Calculated properties

Si-N cleavage reaction in silicon nitride wet etching by aqueous OH⁻ (model cluster Si(NH2)2(OH)-NHSiH3), microsolvated by 3 extra waters, 1 mol/L etchant, associative route / DLPNO-CCSD(T)/CBS//B3LYP-D4 plus ωB97M-V/SMD solvation (remark: this method missed its lab check) / Gibbs energy change ΔG for forming the prereaction complex from the separated reactants at 25 °C -4.9 kJ mol⁻¹ / first transition-state free energy referenced to the reactants at infinite separation (silicon–oxygen bond formation, 25 °C) 55.4 kJ mol⁻¹ / ΔG of the first intermediate (adduct) vs. separated reactants at 25 °C 22.8 kJ mol⁻¹ / relative free energy of the second transition structure (H transfer) at 25 °C, with the sum of the isolated reactants set to zero 59.1 kJ mol⁻¹ / ΔG(separated reactants → adduct Int2) at 25 °C 56.0 kJ mol⁻¹ / G_rel of the product complex (25 °C, reference: infinitely separated reactants) -21.3 kJ mol⁻¹
amorphous In3GaZn2O8 with an amorphous Al2O3 overlayer, Al atom (bonded to 5 O at 1.83 to 1.89 Å; 2.6 Å from the defect's centre; 4.9 Å into the amorphous Al2O3 from the interface) at interstitial H (charge +1; 4.1 Å into the amorphous Al2O3 from the interface) in a stack / HSE06 ΔSCF (remark: atoms' shifts narrowly missed their lab check; one small model of the interface; includes a wider rearrangement of the stack; the frozen core made Al's shifts 12% off in test molecules) / Al 2p core-level shift relative to the same atom in the defect-free structure 0.54 eV
Al(CH3)Cl on Rh(111) / rev-vdW-DF2 (remark: this method missed its lab check; some starts fell apart, so it may be short-lived) / formation energy relative to Al(s), CH4(g), HCl(g) and H2(g) -2.47 eV
(101) surface of α-cristobalite SiO2 at a coverage of 4.9 NH2 nm⁻², reaction aniline → NHPh* + H* (by N-H scission, opening one of the surface's Si-O bonds), 10 Pa gas pressure, 1.63 nm² cell / transition-state theory on ωB97M-V//r2SCAN+rVV10 (remark: r2SCAN+rVV10 missed its lab check on sticking probabilities; the slab has a lower form; the surface is metastable, as it has a lower form; with estimated vibrations) / log10 of the first-order rate constant for reaction of the adsorbed species, in s⁻¹, at 250 °C -9.3
4H-SiC, point defect Ti_{i}, 4H polytype, charge 0, spin 1, about Cs symmetry, nucleus: C with 4 Si at 1.83 to 1.98 Å and 1 Ti at 2.13 Å, 2.13 Å from the atom with the most spin / PBEsol on HSE06 geometries (remark: the ground state is unsure) / ¹³C Fermi contact term a -3.29 MHz / b(¹³C) (where A∥ = a + 2b) -1.88 MHz / N↑ − N↓ in the atom's Voronoi cell 0.126 electrons
uncovered (110) face of tungsten, C atom (in C8H10O2Ru; bonded to 3 C and Ru; one of 2 alike) of reacted tricarbonyl(2,3-dimethylbutadiene)ruthenium (split into C8H10O2Ru (on W) and CO (on W)), at a coverage of 0.88/nm² / r2SCAN ΔSCF on r2SCAN+rVV10 geometries (remark: not checked against measurements; other products may be lower) / initial-state part of the C 1s shift (relative to C bonded to 3 C and Ru in gaseous Ru(dmbd)(CO)3, after adding the adsorbate-free surface's work function) 0.58 eV
diamond cubic Si, (O_{i} + Zn_{Si}) complex, charge -1, spin 1/2, about Cs symmetry, nucleus: Si with 4 Si at 2.36 to 2.37 Å, 3.87 Å from the atom with the most spin, mean of 2 alike / HSE06 hybrid DFT / N↑ − N↓ in the atom's Voronoi cell 0.026 electrons / s-projected spin magnetization within the atom's PAW sphere 0.003 electrons / integrated p spin density inside the atomic PAW sphere 0.010 electrons / atomic d spin population ρd (PAW sphere) 0.001 electrons
H_O (one H on an O site) in amorphous In2O3 / HSE06 (relaxed in HSE06) (remark: a learned potential made the glass; not checked against measurements; in r2SCAN it would probably ionise first at some sites) / σ of the lowest single-hop energy barrier over sites, metal-bound H → hydroxyl, charge +1 0.27 eV
rutile TiO2 with 4 Sn for Ti in 8 formula units, one quasi-random cell, stress-free, space group Cm / DFT (PBEsol) (remark: not checked against measurements) / softest optical mode frequency at Γ (24 atoms per cell, LO-TO splitting not included) 91 cm-1 / highest Γ-point optical phonon frequency (24-atom cell, without LO-TO splitting) 764 cm-1
dissociative ionization of gaseous HfOF into HfF + O⁺ + 2 e⁻ by electron impact / B2GP-PLYP-D3(BJ)//ωB97X-D3(BJ) (remark: not checked against measurements) / thermochemical reaction threshold ΔE(0 K) 21.04 eV
α-Al2O3 [#167], point defect Br_{O}, spin-polarized, total moment 0 μB at charge state +1 and 1 μB at charge state 0 / r2SCAN meta-GGA (remark: one charge is never the lowest (negative U); one charge would lose its carrier to a band; such values missed their lab check) / E_rel (q = +1, from the q = 0 geometry) 3.11 eV
an extra Cu atom in amorphous Zr61Ni39, relaxed from the largest voids, mean over sites / r2SCAN meta-GGA (remark: not checked against measurements; a learned potential made the glass) / solution energy relative to bulk Cu 0.16 eV
Ta lattice-matched in-plane to an Ir(110) substrate / RPBE (remark: the same calculation in r2SCAN+rVV10 missed its lab check on wetting) / energy per atom to add ML 1, referenced to strain-free bulk metal (negative if wetting) -0.85 eV / incremental formation energy per atom of layer 2 vs. unstrained bulk metal 0.39 eV / incremental formation energy per atom of layer 3 vs. unstrained bulk metal 0.10 eV / change in surface energy on adding the first monolayer, relative to the bulk metal -1.27 J/m^2 / average energy per atom to desorb the whole first monolayer as free atoms 8.32 eV / energy per film atom to move the first monolayer from on top of the substrate to just below its top layer -0.75 eV
HfZrO4 [Cmmm], B on Zr's site, with the pure elements as reservoirs / HSE06 hybrid DFT (remark: a hybrid suits this metal reservoir poorly; not checked against measurements) / E_form (EF at midgap) 5.92 eV / ground-state defect charge for EF − EV = Eg/2 -1 e / E_f(q = +3, EF = E_VBM) 4.21 eV / E_f(q = -1, EF = E_VBM) 8.58 eV
the gas-phase reaction BiH2(iPr) → BiH2 + iPr / ωB97M-V//PBE0-D3(BJ) (remark: not checked against measurements) / bond dissociation enthalpy (BDE) at 298 K 175.9 kJ mol⁻¹ / reaction Gibbs energy, ΔrG, at T = 298 K and p = 1 bar 124 kJ mol⁻¹ / reaction Gibbs energy, ΔrG, at T = 500 K and p = 1 bar 88 kJ mol⁻¹ / reaction Gibbs energy, ΔrG, at T = 700 K and p = 1 bar 54 kJ mol⁻¹
a-InGaZnO (In:Ga:Zn = 1:2:1), Ga atom (neighbours O at 1.80, 1.85, 1.85 and 1.93 Å; nearest metal In at 2.92 Å; 2.48 Å from the defect) at an O vacancy (charge +2; the missing O was bonded to 1 In and 2 Ga; nearest metals Ga at 2.1 Å, In at 2.4 Å, Ga at 2.5 Å, Ga at 3.2 Å and Ga at 3.4 Å) / LAK ΔSCF on r2SCAN geometries (remark: not checked against measurements; a learned potential made the glass; without the cell's charged background, about 0.2 eV higher per unit of positive charge) / Ga 2p core-level shift (CLS) from the mean Ga binding energy in the pristine film 0.46 eV
methylated silica glass (SiCOH) with equal numbers of methyl groups and Si atoms (simulation cell Si22C22O33H66), reaction Si-CH3 + H2 → Si-H + CH4 of one molecule with one Si-CH3 bond, once the molecule has reacted with one 1.85 Å bond taken as typical, where the attacked silicon was bonded to 3 O and 1 C and the departing carbon to 3 H and 1 Si, making angles of 110°, 111° and 112° with the bond / r2SCAN+rVV10 (remark: the glass is a bond-switching model) / Bader atomic charge Q of the attacked silicon centre 3.12 e / net atomic charge of the molecule's attacking H from Bader analysis -0.68 e
the aqueous cleavage of the Si-Si bond of Si(SiH3)(SnH3)(OH)-SiH3 (a cluster model of SiGeSn) by water, 3 further explicit waters, in pure water, direct path with no adduct / PBE0-D3(BJ)/SMD//B3LYP-D4 (remark: this method missed its lab check) / Gibbs energy change ΔG for forming the prereaction complex from the separated reactants at 25 °C 7.3 kJ mol⁻¹ / ΔG‡ relative to separated reactants at 25 °C (TS1: Si–O forming, Si–Si breaking, H transfer) 116.2 kJ mol⁻¹ / free energy at 25 °C of the bond-cleaved intermediate with a new group on the centre, relative to the isolated reactants 96.3 kJ mol⁻¹ / Gibbs free energy of TS2 (2 H transfers) relative to the separated reactants at 25 °C 114.2 kJ mol⁻¹ / G_rel of the product complex (25 °C, reference: infinitely separated reactants) -52.8 kJ mol⁻¹
monoclinic ZrO2, space group P21/c, with Al on 12.5% and Nb on 12.5% of cation sites, zero pressure, one Zr24Al4Nb4O64 SQS / r2SCAN+rVV10 (remark: not checked against measurements) / smallest pseudocubic lattice constant 5.069 Å / bpc (apc ≤ bpc ≤ cpc) 5.092 Å / longest pseudocubic axis 5.314 Å
gas-phase dissociative ionization e⁻ + SeMe → Se⁺ + CH3 + 2 e⁻ / PBE0-D3(BJ)//ωB97X-D3(BJ) (remark: not checked against measurements) / thermochemical reaction threshold ΔE(0 K) 12.46 eV
a-InGaZnO (In:Ga:Zn = 1:4:1), O atom (bonded to 1 In and 2 Ga; 3.64 Å from the defect) at interstitial H (charge +1; as a hydroxyl; nearest metals Ga at 2.4 Å, Ga at 2.6 Å, In at 2.6 Å, Ga at 2.8 Å and Ga at 2.9 Å) / r2SCAN meta-GGA (remark: such values missed their lab check; a learned potential made the glass; includes a lasting rearrangement of the glass) / ¹⁷O NMR quadrupolar coupling parameter C_Q 6.87 MHz / electric field gradient asymmetry parameter 0.22
Al-doped rutile TiO2 with 2 Al replacing Ti and 1 O vacancy per 8 formula units, fully strained (110) epilayer on RuO2, lowest-energy configuration sampled, SG Cm, axes as in ideal rutile, a ≤ b / PBEsol on r2SCAN+rVV10 geometries (remark: not checked against measurements) / a-axis Born effective charge averaged over the O atoms -2.58 e / mean Born effective charge Z*bb of O -2.58 e / average c-axis Born charge of oxygen -2.88 e
H2S adsorbed on a free monolayer of MoSe2, coverage 0.66 per nm², intact / ωB97M-V//r2SCAN+rVV10 (remark: not checked against measurements) / ΔE_ads (negative means binding) -0.19 eV
non-polar orthorhombic (Pbcn) Hf0.5Zr0.5O2 with Ti on 6.25% of the cation sites, clamped to the polar phase's (001) plane at -3% biaxial strain, in its own lowest orientation, one quasi-random Hf15Zr15Ti2O64 cell / r2SCAN+rVV10 / cell volume normalised by the number of cation sites 35.64 Å3 / half the trace of the in-plane stress tensor (tensile positive) -5.8 GPa
cubic Ir [#225], I hopping between interstitial positions, via a kick-out step in which I replaces a lattice Ir atom / PBEsol on rescaled r2SCAN geometries (remark: not checked against measurements; the small cell strains the interstitial, raising its energy; the small cell strains the saddle, raising its energy) / classical energy barrier to three-dimensional migration (no ZPE) 1.74 eV / 3D diffusion barrier with r2SCAN zero-point correction 1.73 eV
zincblende Si0.5Ge0.5 [#216], point defect Sn_{Ge}, an ordered alloy, charge 0, atom: Ge with 4 Si at 2.39 to 2.40 Å, 4.0 Å from the defect / HSE06 ΔSCF on r2SCAN geometries (remark: such values missed their lab check; metastable, as the same atoms form a lower defect; one k-point can split like atoms by about 0.3 eV) / Ge 2p XPS chemical shift relative to the defect-free host 0.00 eV
gas-phase reaction TaCl4(NEtMe) → TaCl4 + NEtMe / a collision-limit estimate on ωB97M(2)//PBE0-D3(BJ) (remark: not checked against measurements) / upper-limit estimate of log10(k∞ / s⁻¹) at T = 200 °C -15.8 / upper-limit estimate of log10(k∞ / s⁻¹) at T = 300 °C -9.7 / upper-limit estimate of log10(k∞ / s⁻¹) at T = 400 °C -5.4
SiBr3Cl adsorbed on Mo/Si-terminated tetragonal MoSi2(110) / rev-vdW-DF2 / minimum Si-Si bond length between adsorbate and surface 2.52 Å / minimum adsorbate–surface Br–Mo distance 2.67 Å / internal Cl-Si bond length of the adsorbate 2.11 Å / d_max(Si-Br) within the adsorbate 2.54 Å
V on Ta's site in amorphous Ta4N5, mean over sites / RPBE on r2SCAN geometries (remark: not checked against measurements; a learned potential made the glass; some hops differ from the host atom's; sites were chosen for an easy hop of the host's atom) / solute–vacancy binding energy for an adjacent Ta vacancy (positive = attraction) -0.29 eV / vacancy-mechanism activation energy referenced to Ta self-diffusion, ΔEm − Eb with Eb positive for attraction -0.05 eV
otherwise H-terminated Ge(110), band of the symmetric Ge-H stretch of GeH3 bonded to Ge (one mode per cell) at the reacting site before the step GeH3* → GeH* + H2(g) (at two bonded surface atoms (Ge-GeH3 and Ge-H)), 1.4 nm² supercell / r2SCAN+rVV10 / harmonic wavenumber 2113 cm-1 / anharmonic frequency (Morse estimate) 2035 cm-1 / harmonic frequency with H replaced by D 1499 cm-1
substrate-free 1L-GaSe with one adsorbed O atom / r2SCAN+rVV10 (remark: the same atoms are lower as another defect; such values missed their lab check) / (0/-) defect level above the top of the valence band 2.78 eV / (0/-) defect level below the bottom of the conduction band -0.19 eV / Fermi-level position of the 0/-1 charge-state transition, with the vacuum level as zero -3.30 eV / (-/2-) defect level above the top of the valence band 2.95 eV / (-/2-) defect level below the bottom of the conduction band -0.36 eV / Fermi-level position of the -1/-2 charge-state transition, with the vacuum level as zero -3.13 eV
gaseous GaH3(PMe3), name: trihydrido(trimethylphosphine)gallium / ωB97X-D3(BJ) / Hirshfeld charge of the gallium atom 0.11 e / q_Hirshfeld of each terminal H on the central Ga -0.16 e / Hirshfeld charge on the trimethylphosphine ligand 0.37 e